DFT results

- MgNi2Al (space group Fm-3m): OFR2 density of states within about 0.2 eV of the Fermi level 0.592 states/eV per atom, mean Fermi velocity 5.547 10⁵ m/s
- MoTeS4 (space group P2/m), +3% biaxial strain in the (100) plane, other dimensions held: r2SCAN meta-GGA density of states within about 0.2 eV of the Fermi level 0.186 states/eV per atom, spin polarisation near the Fermi level 99.92 %, largest spin moment on one atom 1.780 μB
- Co4Al3Sn (space group P4/mmm), cell parameters taken from Co4Al3Ge: HSE06 hybrid DFT density of states within about 0.2 eV of the Fermi level 0.231 states/eV per atom, spin polarisation near the Fermi level 8.93 %, largest spin moment on one atom 0.983 μB
- Nb5Cr (space group Cmmm): r2SCAN meta-GGA density of states within about 0.2 eV of the Fermi level 1.201 states/eV per atom